Computed values

GGA-PBEsol predicts that monoclinic GeSi2 (space group Cm) has an average volume per atom of 21.0 Å³ per atom. PBE+D3(BJ) predicts that Zr2S3Se (space group P3m1) has an average volume per atom of 22.7 Å³ per atom. PET-MAD-S 1.6 (machine-learned potential) gives orthorhombic hafnium zirconate (HfZrO4) (space group Pban) an average volume per atom of 11.2 Å³ per atom. CHGNet 0.3.0+D3(BJ) (machine-learned potential) predicts that CsNaF2 (space group R-3m) has an average volume per atom of 19.3 Å³ per atom.